Computed values

HfZrO4 [Pmmn], (100) surface, 5.4 Å film by PBE → theoretical direct gap E$_g$,dir 2.631 eV